First-principles data

| Crystal | Space group | Theory | Mean electron mass [electron masses] |
|---|---|---|---|
| HfCrAgS4 | P2, No. 3 | DFT-r2SCAN | 1.20 |
| ZrP2Se6 | R3 | r2SCAN+rVV10 | 1.80 |
| ZnNa3K3F8 | R-3m, No. 166 | DFT-r2SCAN | 0.59 |
| half-Heusler SnAuSc | - | DFT-r2SCAN | 0.54 |
| TlTcS2O8 | R-3, No. 148 | DFT-r2SCAN | 9.70 |
| Sr2P3 | P21/c | r2SCAN+rVV10 | 0.94 |
| ZnAg2KF5 | Immm, No. 71 | DFT-r2SCAN | 0.51 |
| MgRb2GeCl6 | Fm-3m, No. 225 | r2SCAN+rVV10 | 0.46 |